First-principles data

Compound; Space group; System; Method; Calculated band-gap energy [eV]
Cd2SnGeAs4; P-42m; -; r²SCAN; 0.00
Mg4ZnGa; P4/mmm; (110) surface, 4.6 Å film; HSE06; 0.00
YAu; Cmcm; -; HSE06; 0.00
YNiAu(001) surface; P21/c; 3.4 Å film; HSE06; 0.00